| formula | system | theory | result |
|---|---|---|---|
| clean Ge(001)-2×1 | reaction AsH3(g) → AsH2* + H* (dissociative adsorption) at neighbouring atoms of two dimers in one row (bare Ge and bare Ge), 2.56 nm² cell | r2SCAN+rVV10 | As-Ge bond length of the newly formed bond in the product 2.45 Å; H-Ge bond length of the newly formed bond in the product 1.54 Å |
| Cl/Si(001)-(2×1) | reaction AsH3(g) + Cl* → AsH2* + HCl(g) (exchange with a surface group; the two bonds swap partners) at a surface Ge atom next to Ge, surface cell area 2.36 nm² | r2SCAN+rVV10 | As-Ge bond length of the newly formed bond in the product 2.44 Å |